DFT results

LAK on r2SCAN geometries run on reduced-density amorphous InGaZnO4 (ρ = 5.24 g cm⁻³), 24 Ga atoms, sample 8, generated by quenching, no defect introduced (remark: such values missed their lab check; a learned potential made the glass) finished: mean absolute ⁷¹Ga quadrupolar coupling constant C_Q over all sites = 13.9 MHz, magnitude of the ⁷¹Ga quadrupole coupling constant C_Q averaged over the 23 atoms with 4 O nearest neighbors = 14.1 MHz